DFT results

According to DFT (PBEsol), the Ba-Al-Zn compound Ba12Al2Zn (I4/m, No. 87) has a computed Eg of 0.00 eV.
According to HSE06 hybrid DFT, the Ru-Ir-Co compound RuIr2Co (I4/mmm, No. 139) has a computed Eg of 0.00 eV.